DFT results

When Ca2 F18 Na3 Th3 [Im-3m, no. 229] is calculated with r2SCAN+rVV10, the volume is 13.7 Å³/atom.